[ωB97M-V//ωB97X-D3(BJ)] gas-phase dissociation ZrCl3(NMe2)⁻ → ZrCl3 + NMe2⁻ (remark: not checked against measurements): 0 K dissociation energy = 4.44 eV
[DFT-HSE06] quartz (O₂Si) (P3₂21, trigonal), H interstitial (Hᵢ), μ_tot(q = +1) = 0 μB, μ_tot(q = 0) = 1 μB (remark: one charge is never the lowest (negative U); from an extrapolated curve; such values missed their lab check): relaxation energy in charge state 0, from the equilibrium geometry of charge state +1 = 4.15 eV